formula & method & remark & result & lab value \\
\hline
indium arsenide/cadmium selenide interface, (110) orientation, at the in-plane lattice constant of InAs & HSE06 + spin-orbit coupling & this method failed a lab check: barrier for electrons & conduction band lineup (CdSe measured from InAs) 0.282 eV & - \\
indium phosphide/InAs$_{0.9375}$P$_{0.0625}$ interface, (110) orientation, at the in-plane lattice constant of InP & HSE06 + spin-orbit coupling & - & conduction band lineup (InAs$_{0.9375}$P$_{0.0625}$ measured from InP) -0.362 eV; valence band lineup (InP measured from InAs$_{0.9375}$P$_{0.0625}$) -0.596 eV; computed energy gap of InP 1.384 eV; computed energy gap of InAs$_{0.9375}$P$_{0.0625}$ 0.426 eV & - \\
Hg$_{0.25}$Cd$_{0.75}$S/Zn$_{0.0625}$Cd$_{0.9375}$S$_{0.75}$Se$_{0.25}$ interface, (110) orientation, at the in-plane lattice constant of InP & HSE06 + spin-orbit coupling & - & conduction band lineup (Zn$_{0.0625}$Cd$_{0.9375}$S$_{0.75}$Se$_{0.25}$ measured from Hg$_{0.25}$Cd$_{0.75}$S) 0.324 eV; valence band lineup (Hg$_{0.25}$Cd$_{0.75}$S measured from Zn$_{0.0625}$Cd$_{0.9375}$S$_{0.75}$Se$_{0.25}$) -0.026 eV; computed energy gap of Hg$_{0.25}$Cd$_{0.75}$S 1.600 eV; computed energy gap of Zn$_{0.0625}$Cd$_{0.9375}$S$_{0.75}$Se$_{0.25}$ 1.898 eV & - \\
GaAs/In0.0625Al0.4375Ga0.5As on GaAs(110) & HSE06 + spin-orbit coupling & - & conduction band lineup (In$_{0.0625}$Al$_{0.4375}$Ga$_{0.5}$As measured from GaAs) 0.341 eV; valence band lineup (GaAs measured from In$_{0.0625}$Al$_{0.4375}$Ga$_{0.5}$As) 0.205 eV; computed energy gap of GaAs 1.304 eV; computed energy gap of In$_{0.0625}$Al$_{0.4375}$Ga$_{0.5}$As 1.850 eV & - \\
β-Al0.75In0.25GaO3/β-Al0.5Ga1.5O3 on β-Ga2O3(001) & a dielectric-dependent hybrid + spin-orbit coupling & - & conduction band lineup (β-Al$_{0.5}$Ga$_{1.5}$O$_{3}$ measured from β-Al$_{0.75}$In$_{0.25}$GaO$_{3}$) -0.052 eV; computed energy gap of β-Al$_{0.75}$In$_{0.25}$GaO$_{3}$ 5.496 eV; computed energy gap of β-Al$_{0.5}$Ga$_{1.5}$O$_{3}$ 5.391 eV & - \\
Al$_{0.625}$Ga$_{0.375}$Sb/aluminum antimonide interface, (001) orientation, at the in-plane lattice constant of Al$_{0.625}$Ga$_{0.375}$Sb & HSE06 + spin-orbit coupling & - & conduction band lineup (AlSb measured from Al$_{0.625}$Ga$_{0.375}$Sb) 0.032 eV; valence band lineup (Al$_{0.625}$Ga$_{0.375}$Sb measured from AlSb) 0.169 eV; computed energy gap of Al$_{0.625}$Ga$_{0.375}$Sb 1.310 eV; computed energy gap of AlSb 1.511 eV & - \\
InAs$_{0.375}$Sb$_{0.625}$/In$_{0.4375}$Al$_{0.5625}$Sb interface, (110) orientation, at the in-plane lattice constant of InAs$_{0.375}$Sb$_{0.625}$ & HSE06 + spin-orbit coupling & a layer has next to no gap & conduction band lineup (In$_{0.4375}$Al$_{0.5625}$Sb measured from InAs$_{0.375}$Sb$_{0.625}$) 0.993 eV; valence band lineup (InAs$_{0.375}$Sb$_{0.625}$ measured from In$_{0.4375}$Al$_{0.5625}$Sb) 0.063 eV; computed energy gap of InAs$_{0.375}$Sb$_{0.625}$ -0.033 eV; computed energy gap of In$_{0.4375}$Al$_{0.5625}$Sb 1.023 eV & - \\
PbHf$_{0.75}$Sn$_{0.25}$O$_{3}$/PbZr$_{0.5}$Hf$_{0.5}$O$_{3}$ interface, (001) orientation, at the in-plane lattice constant of BaZrO$_{3}$ & a dielectric-dependent hybrid + spin-orbit coupling & this method failed a lab check: barrier for electrons & conduction band lineup (PbZr$_{0.5}$Hf$_{0.5}$O$_{3}$ measured from PbHf$_{0.75}$Sn$_{0.25}$O$_{3}$) -0.011 eV & - \\
Al$_{0.5}$Ga$_{0.5}$N/In$_{0.25}$Al$_{0.375}$Ga$_{0.375}$N interface, (0001) orientation, at the in-plane lattice constant of GaN & HSE06 + spin-orbit coupling & - & conduction band lineup (In$_{0.25}$Al$_{0.375}$Ga$_{0.375}$N measured from Al$_{0.5}$Ga$_{0.5}$N) -0.843 eV; computed energy gap of Al$_{0.5}$Ga$_{0.5}$N 4.121 eV; computed energy gap of In$_{0.25}$Al$_{0.375}$Ga$_{0.375}$N 2.917 eV & - \\
In$_{0.6875}$Ga$_{0.3125}$As/zinc telluride interface, (110) orientation, at the in-plane lattice constant of MgS$_{0.5}$Te$_{0.5}$ & HSE06 + spin-orbit coupling & this method failed a lab check: barrier for electrons & conduction band lineup (ZnTe measured from In$_{0.6875}$Ga$_{0.3125}$As) 1.634 eV & - \\
In$_{0.0625}$Ga$_{0.9375}$As$_{0.875}$Sb$_{0.125}$/Al$_{0.25}$Ga$_{0.75}$As interface, (001) orientation, at the in-plane lattice constant of GaAs & HSE06 + spin-orbit coupling & - & conduction band lineup (Al$_{0.25}$Ga$_{0.75}$As measured from In$_{0.0625}$Ga$_{0.9375}$As$_{0.875}$Sb$_{0.125}$) 0.257 eV; valence band lineup (In$_{0.0625}$Ga$_{0.9375}$As$_{0.875}$Sb$_{0.125}$ measured from Al$_{0.25}$Ga$_{0.75}$As) 0.392 eV; computed energy gap of In$_{0.0625}$Ga$_{0.9375}$As$_{0.875}$Sb$_{0.125}$ 0.975 eV; computed energy gap of Al$_{0.25}$Ga$_{0.75}$As 1.623 eV & - \\
Hg0.5625Cd0.3125Mg0.125Te/CdSe0.1875Te0.8125 on CdTe(001) & HSE06 + spin-orbit coupling & - & conduction band lineup (CdSe$_{0.1875}$Te$_{0.8125}$ measured from Hg$_{0.5625}$Cd$_{0.3125}$Mg$_{0.125}$Te) 0.394 eV; valence band lineup (Hg$_{0.5625}$Cd$_{0.3125}$Mg$_{0.125}$Te measured from CdSe$_{0.1875}$Te$_{0.8125}$) 0.228 eV; computed energy gap of Hg$_{0.5625}$Cd$_{0.3125}$Mg$_{0.125}$Te 0.506 eV; computed energy gap of CdSe$_{0.1875}$Te$_{0.8125}$ 1.128 eV & - \\
gallium arsenide/MgS$_{0.875}$Te$_{0.125}$ interface, (110) orientation, at the in-plane lattice constant of GaAs & HSE06 + spin-orbit coupling & this method failed a lab check: barrier for electrons & conduction band lineup (MgS$_{0.875}$Te$_{0.125}$ measured from GaAs) 0.454 eV & - \\
Si$_{0.625}$Ge$_{0.375}$/Si$_{0.9375}$Sn$_{0.0625}$ interface, (001) orientation, at the in-plane lattice constant of Si$_{0.75}$Ge$_{0.25}$ & HSE06 + spin-orbit coupling & - & conduction band lineup (Si$_{0.9375}$Sn$_{0.0625}$ measured from Si$_{0.625}$Ge$_{0.375}$) -0.147 eV; valence band lineup (Si$_{0.625}$Ge$_{0.375}$ measured from Si$_{0.9375}$Sn$_{0.0625}$) 0.139 eV; computed energy gap of Si$_{0.625}$Ge$_{0.375}$ 0.976 eV; computed energy gap of Si$_{0.9375}$Sn$_{0.0625}$ 0.967 eV & - \\
aluminum nitride/In$_{0.0625}$Al$_{0.6875}$Ga$_{0.25}$N interface, (0001) orientation, at the in-plane lattice constant of AlN & HSE06 + spin-orbit coupling & - & conduction band lineup (In$_{0.0625}$Al$_{0.6875}$Ga$_{0.25}$N measured from AlN) -0.859 eV; computed energy gap of AlN 5.636 eV; computed energy gap of In$_{0.0625}$Al$_{0.6875}$Ga$_{0.25}$N 4.302 eV & - \\
silicon/germanium interface, (001) orientation, at the in-plane lattice constant of Si$_{0.75}$Ge$_{0.25}$ & HSE06 + spin-orbit coupling & - & conduction band lineup (Ge measured from Si) 0.548 eV; valence band lineup (Si measured from Ge) -0.926 eV; computed energy gap of Si 0.961 eV; computed energy gap of Ge 0.583 eV & the interface of Ge with Si: valence band offset 0.17 eV (in size, Ge grown on crystalline Si, Ge likely amorphous, synchrotron photoemission); the interface of Si with Ge: conduction band offset 0.12 eV (Si's edge is the higher, 298 K, n-n heterojunction, Ge grown on cleaved Si, capacitance-voltage) \\